DFT results

Crystal & Space group & Method & Result \\
\hline
CoPt & Cmcm & r2SCAN+SOC & m$_L$(Co) with spins along the c direction 0.067 Bohr magnetons; m$_L$(Pt) with spins along the c direction 0.096 Bohr magnetons; orbital magnetic moment of platinum with spins along the b axis 0.081 Bohr magnetons \\
V2RuIr & Cmcm & r2SCAN+SOC & Ir orbital magnetic moment (spin quantization axis along a) 0.011 Bohr magnetons \\
RhMnCaSi$_2$ & I$\bar{4}$m2, no. 119 & r2SCAN+SOC & m$_L$(Mn) with spins along the c direction 0.021 Bohr magnetons; m$_L$(Rh) with spins along the c direction 0.022 Bohr magnetons; Mn orbital magnetic moment (spin quantization axis along a) 0.026 Bohr magnetons; Rh orbital magnetic moment (spin quantization axis along a) 0.002 Bohr magnetons \\
Rh$_5$Ni$_2$V & Fmm2, no. 42 & r2SCAN+SOC & Ni orbital magnetic moment (spin quantization axis along a) 0.050 Bohr magnetons \\
PtPd$_4$Ni & C2/m, no. 12 & r2SCAN+SOC & μ$_{orb}$ of Ni (spins ∥ [203]) 0.050 Bohr magnetons; orbital magnetic moment of nickel with spins along the b axis 0.048 Bohr magnetons \\
Ga$_2$MnTeO$_8$ & Cmmm, no. 65 & r2SCAN+SOC & m$_{orb}$(Mn) for M ∥ [0.12 1 0] -0.016 Bohr magnetons; m$_{orb}$(Mn) for M ∥ [1 −0.11 0] -0.019 Bohr magnetons \\
Al$_3$CoSc$_2$ & P6$_3$/mmc, no. 194 & r2SCAN+SOC & m$_L$(Sc) with spins along the c direction -0.006 Bohr magnetons; m$_L$(Co) with spins along the c direction 0.048 Bohr magnetons; Sc orbital magnetic moment (spin quantization axis along a) -0.006 Bohr magnetons; Co orbital magnetic moment (spin quantization axis along a) 0.034 Bohr magnetons \\
CoFeTi$_2$Sb$_2$ & P$\bar{4}$m2, no. 115 & r2SCAN+SOC & m$_L$(Fe) with spins along the c direction 0.048 Bohr magnetons; Fe orbital magnetic moment (spin quantization axis along a) 0.050 Bohr magnetons \\
Co$_4$ScBaP$_4$ & P4/mmm, no. 123 & r2SCAN+SOC & m$_L$(Co) with spins along the c direction 0.016 Bohr magnetons; Sc orbital magnetic moment (spin quantization axis along a) 0.007 Bohr magnetons; Co orbital magnetic moment (spin quantization axis along a) 0.013 Bohr magnetons \\
Al$_2$FeZr$_3$Hf$_3$ & P$\bar{6}$2m, no. 189 & r2SCAN+SOC & m$_L$(Zr) with spins along the c direction -0.004 Bohr magnetons; m$_L$(Fe) with spins along the c direction 0.032 Bohr magnetons; μ$_{orb}$ of Hf (spins ∥ [120]) -0.009 Bohr magnetons \\
MnV$_3$Nb$_2$ & R$\bar{3}$m, no. 166 & r2SCAN+SOC & m$_{orb}$(V) for M ∥ [−0.05 −0.09 1] -0.004 Bohr magnetons \\
Cu$_2$Ni$_5$Fe & I4/mmm, no. 139 & r2SCAN+SOC & m$_L$(Fe) with spins along the c direction 0.048 Bohr magnetons; Fe orbital magnetic moment (spin quantization axis along a) 0.052 Bohr magnetons \\
Mn$_6$ZrGe$_6$ & P6/mmm, no. 191 & r2SCAN+SOC & m$_L$(Mn) with spins along the c direction 0.022 Bohr magnetons; Mn orbital magnetic moment (spin quantization axis along a) 0.019 Bohr magnetons \\
CoNi2AuN & P4/mmm & r2SCAN+SOC & m$_L$(Au) with spins along the c direction 0.021 Bohr magnetons; Co orbital magnetic moment (spin quantization axis along a) 0.034 Bohr magnetons \\
Ir$_5$Rh$_2$Mn & I4/mmm, no. 139 & r2SCAN+SOC & m$_L$(Rh) with spins along the c direction -0.007 Bohr magnetons; Rh orbital magnetic moment (spin quantization axis along a) -0.002 Bohr magnetons \\
Co$_8$Mg$_3$La & R3m, no. 160 & r2SCAN+SOC & m$_L$(La) with spins along the c direction -0.014 Bohr magnetons; La orbital magnetic moment (spin quantization axis along a) -0.019 Bohr magnetons \\
V$_3$NbSe$_2$S$_6$ & Pmm2, no. 25 & r2SCAN+SOC & m$_L$(Se) with spins along the c direction 0.004 Bohr magnetons \\
Pd$_5$Rh$_4$Fe$_4$ & I4/m, no. 87 & r2SCAN+SOC & m$_L$(Fe) with spins along the c direction 0.063 Bohr magnetons; m$_L$(Rh) with spins along the c direction 0.070 Bohr magnetons; Fe orbital magnetic moment (spin quantization axis along a) 0.062 Bohr magnetons; Rh orbital magnetic moment (spin quantization axis along a) 0.068 Bohr magnetons \\
Fe$_2$CaAsP & I4mm, no. 107 & r2SCAN+SOC & μ$_{orb}$ of Fe (spins ∥ [1 $\bar{1}$ 0]) 0.060 Bohr magnetons; m$_L$(Fe) with spins along the c direction 0.055 Bohr magnetons \\
Mn$_2$Ca$_2$P$_2$N & C2/m, no. 12 & r2SCAN+SOC & m$_{orb}$(Mn) for M ∥ [0.26 0 1] -0.001 Bohr magnetons; orbital magnetic moment of manganese with spins along the b axis 0.005 Bohr magnetons \\
In$_2$Co$_2$Zr$_3$ & Cmmm, no. 65 & r2SCAN+SOC & m$_L$(Co) with spins along the c direction 0.051 Bohr magnetons \\
In$_2$Pt$_9$Rh & P4/mmm, no. 123 & r2SCAN+SOC & m$_L$(Rh) with spins along the c direction -0.002 Bohr magnetons; Rh orbital magnetic moment (spin quantization axis along a) 0.053 Bohr magnetons \\
Pt$_6$NiMn & P4/mmm, no. 123 & r2SCAN+SOC & m$_L$(Mn) with spins along the c direction 0.035 Bohr magnetons; orbital magnetic moment of manganese with spins along the b axis 0.039 Bohr magnetons; orbital magnetic moment of nickel with spins along the b axis 0.039 Bohr magnetons \\
Co3RuS8 & R-3 & r2SCAN+SOC & Ru orbital magnetic moment (spin quantization axis along a) 0.007 Bohr magnetons \\
Rb2MnSnCl6 & Fm-3m & r2SCAN+SOC & μ$_{orb}$ of Mn (spins ∥ [1 1 $\bar{1}$]) 0.006 Bohr magnetons; μ$_{orb}$ of Mn (spins ∥ [1 $\bar{1}$ 0]) 0.006 Bohr magnetons \\
AuFeMn$_2$N & P4/mmm, no. 123 & r2SCAN+SOC & m$_L$(Mn) with spins along the c direction 0.010 Bohr magnetons; m$_L$(Fe) with spins along the c direction 0.037 Bohr magnetons; m$_L$(Au) with spins along the c direction 0.066 Bohr magnetons; Mn orbital magnetic moment (spin quantization axis along a) 0.019 Bohr magnetons; Fe orbital magnetic moment (spin quantization axis along a) 0.057 Bohr magnetons \\
MnH2I2 & C2/m, No. 12 & r2SCAN+SOC & orbital magnetic moment of manganese with spins along the b axis 0.025 Bohr magnetons; orbital magnetic moment of iodine with spins along the b axis 0.005 Bohr magnetons; m$_{orb}$(Mn) for M ∥ [1 0 0.14] 0.025 Bohr magnetons; m$_{orb}$(I) for M ∥ [1 0 0.14] 0.005 Bohr magnetons \\
Zr2MnGa & P4/mmm & r2SCAN+SOC & m$_L$(Zr) with spins along the c direction -0.016 Bohr magnetons; m$_L$(Mn) with spins along the c direction -0.004 Bohr magnetons; Zr orbital magnetic moment (spin quantization axis along a) -0.010 Bohr magnetons; Mn orbital magnetic moment (spin quantization axis along a) 0.003 Bohr magnetons \\
Rh$_2$RuCr & Pmm2, no. 25 & r2SCAN+SOC & orbital magnetic moment of chromium with spins along the b axis 0.009 Bohr magnetons; m$_L$(Cr) with spins along the c direction 0.007 Bohr magnetons \\
CrAcLiH$_6$ & P$\bar{6}$m2, no. 187 & r2SCAN+SOC & m$_L$(Cr) with spins along the c direction -0.010 Bohr magnetons \\
Au$_3$Cr & Pmmn, no. 59 & r2SCAN+SOC & orbital magnetic moment of chromium with spins along the b axis -0.031 Bohr magnetons; m$_{orb}$(Cr) for M ∥ [−0.04 0 1] -0.028 Bohr magnetons \\
V6CrNi & Cmmm & r2SCAN+SOC & orbital magnetic moment of nickel with spins along the b axis 0.020 Bohr magnetons; m$_L$(Ni) with spins along the c direction 0.021 Bohr magnetons \\